Calculated properties

Q: What does HSE06 give for a Hg dopant on a Sn site (Hg_Sn) in rutile SnO2 (P42/mnm) (charge +1, spin 1/2, about C2h symmetry, nucleus: Sn with 6 O at 2.03 to 2.07 Å, 2.04 Å from the atom with the most spin, mean of 2 alike) (remark: the isotropic part lacks core polarization)?
A: The Fermi contact term of the ¹¹⁹Sn hyperfine interaction is 147 MHz and the anisotropic part (A∥ − a)/2 of the ¹¹⁹Sn hyperfine interaction is -2.45 MHz.